When a surface P atom (bonded to 3 In, and to O of the adsorbate; 0.1 Å below the adsorbate-free surface's top heavy atom) beside reacted N2O (split into N2 (with no bond to the surface) and O (on P)) on clean InP(110) slab (coverage 0.68 per nm²) is calculated with r2SCAN on r2SCAN+rVV10 geometries (remark: other products may be lower), the ground-state QTAIM charge of P is 0.58 e and the Bader charge of P with the core hole (hole charge included) is 0.35 e.
We ran DFT-r2SCAN on an oxygen substitutional on phosphorus next to an oxygen substitutional on phosphorus (OP–OP) in 3C-GaP (charge -2) and found that its Bader atomic charge at a single P site (distance to defect centre: 3.5 Å) is -0.82 e, its q_Bader(Ga) for one atom at 3.9 Å from the defect center (3rd highest in value of 3 site types there) is 0.52 e, its Bader charge of one Ga atom 3.9 Å from the defect center (2nd highest of 3 distinct values at that distance) is 0.79 e, its Bader charge of one Ga atom 3.9 Å from the defect center (highest of 3 distinct values at that distance) is 1.03 e, its Bader atomic charge at a single P site (distance to defect centre: 4.0 Å) is -0.79 e and its Bader atomic charge at a single Ga site (distance to defect centre: 4.0 Å) is 0.78 e.